Calculated properties

compound  theory  remark  minimum adatom–Al distance at the TS of the lowest-barrier hop [Å]  Δz from the clean surface's topmost atom, at the saddle point of the hop with the lowest activation energy [Å]  magnitude of the adatom's Hirshfeld spin moment at the transition state of the lowest-barrier hop [μ_B]
individual Al ad-atom on Al(111) whose topmost layer has one in four atoms replaced by Ag  r²SCAN+rVV10  the added element's arrangement is assumed  2.65  2.02  0.00